Calculations on cubic F6Mo with DFT (LDA) (remark: doubtful) yield a mh* (harmonic average over directions) of 6.853 m₀.
Calculations on 1T-HfSe2 in P-3m1 with r2SCAN+rVV10 yield a frequency of the lowest Γ-point optical mode (negative values denote imaginary frequencies) of 106.0 cm-1.
With DFT-PBE, we obtain for MgNaSb in P4/nmm (-3.6% biaxial strain in the (001) plane) (remark: without LO-TO splitting) a maximum zone-center phonon frequency (no LO-TO splitting) of 289 cm-1.
Calculations on Ge9Si in I-4m2 with GFN1-xTB (tight binding) yield a frequency of the lowest Γ-point optical mode (negative values denote imaginary frequencies) of 50.04 cm-1.
With PBE+U, we obtain for Ba2Ni4O11Y2 in Cmmm a heat of formation of -2.21 eV/atom.
Calculations on AsGe2P3Zn2 in C2 (at 4.5 GPa) with PBE+D3 yield an electron band mass of 0.37 m₀.
With SCAN, we obtain for In5Al3N8 in C2/m (+1% biaxial strain in the (010) plane) an electron band mass of 0.16 m₀.
With DFT-PBEsol, we obtain for RhCu2Al3 in Fmm2 a heat of formation of -0.29 eV/atom.
With DFT-PBEsol, we obtain for MgO2Zn in C2/m a frequency of the lowest Γ-point optical mode (negative values denote imaginary frequencies) of 125.5 cm-1, a mean high-frequency relative permittivity of 4.267 and a directionally averaged long-wavelength refractive index of 2.066.
With PET-MAD-S 1.6 (machine-learned potential), we obtain for AuIn3P4 in Pmmm a heat of formation of 0.28 eV/atom.
With DFT-PBE, we obtain for CPd2TaV3 in Fd-3m a heat of formation of -0.19 eV/atom.
With DFT-PBE, we obtain for Ge3N8PbSi2 in Pm a crystal density of 5.509 g/cm³, an average nearest-neighbor distance of 1.817 Å, a unit-cell parameter a of 7.993 Å, a cell length b of 3.108 Å, a c of 8.157 Å and an angle β between the conventional lattice vectors a and c of 118.0 °.
With DFT-PBEsol, we obtain for tetragonal perovskite O3RuSr in I4/mcm (+1.5% biaxial strain in the (001) plane, other dimensions held) a magnetization M of 0.33 Bohr magnetons per atom. In the lab, unstrained O3RuSr (orthorhombic) shows a saturation moment per atom of 0.28 μB (low temperature).
Calculations on Sn3GeO8 in C2/m (+1.5% biaxial strain in the (001) plane) with rigid-ion Morse (force field) yield an average volume per atom of 11.4 Å3/atom.
Calculations on S4SnV in P2/m (on the lattice of VSnSe4) with DFT (LDA) yield a magnetization M of 0.00 Bohr magnetons per atom.
With DFT-PBEsol, we obtain for CaPSY in P4/mmm (remark: without LO-TO splitting) a maximum zone-center phonon frequency (no LO-TO splitting) of 294 cm-1.
Calculations on NbW3 in Pm-3m with DFT-PBE yield a heat of formation of 0.48 eV/atom.
With SevenNet-0 (machine-learned potential), we obtain for Al2O6ScY in P-3m1 an average volume per atom of 11.3 Å3/atom.
Calculations on CoFe4Ni2 in R-3m with AM05 yield a calculated Eg of 0.00 eV.
With LAK, we obtain for HfO9Pb3Zr2 in P3m1 (+3% biaxial strain in the (0001) plane) an average volume per atom of 15.5 Å3/atom.
Calculations on AlN8Sc5Y2 in P4/mmm with DFT-PBEsol yield a bulk elastic modulus of 199 GPa.
With revPBE+D3(BJ), we obtain for GaAl4As4P in R3m (remark: doubtful: it includes the strain energy of another functional's geometry) a heat of formation of -0.37 eV/atom.
With WC, we obtain for BiCl12Cs4Ta in R-3m a heat of formation of -1.93 eV/atom.
With Stillinger-Weber (force field), we obtain for Cd3Zn2Se5 in R3m (+1.5% biaxial strain in the (11-20) plane, other dimensions held) a strain energy Es of 4.677 meV atom⁻¹ and an average in-plane stress (tensile positive) of 1.935 GPa.